[r2SCAN meta-GGA] amorphous InGaZnO4 generated with a cooling rate of 270 K/ps, Zn atom (bonded to 4 O; 3.76 Å from the defect) at interstitial H (charge -1; as H on metal; nearest metals Zn at 1.6 Å, Ga at 2.4 Å, Ga at 2.6 Å, Zn at 3.3 Å and Zn at 3.4 Å) (remark: not checked against measurements; a learned potential made the glass; usually not the lowest form at this charge; includes a lasting rearrangement of the glass; without the cell's charged background, about 0.2 eV higher per unit of positive charge; with the core hole its sign may differ): initial-state zinc 1s core-electron binding energy minus its mean value in the film without defects = -0.22 eV, initial-state zinc 1s core-electron binding energy minus that of the same atom without the defect = -0.51 eV